Simulation summary

At the HSE level, an O vacancy near the interface of amorphous Al2O3 on β-Ga2O3(-201) (5.4 Å into the amorphous Al2O3 from interface 2, at a site bonded to 3 Al) (remark: one site in one model; a metastable level; not converged with the cell's size; this method missed its lab check; includes rebonding) shows a vertical level above valence band of β-Ga2O3 (charge 0 to +1) of 1.64 eV, a Franck-Condon relaxation energy in charge state +1 after the vertical transition from 0 of 2.17 eV and a configuration coordinate displacement ΔQ for the +1/0 transition of 9.8 amu^½ Å.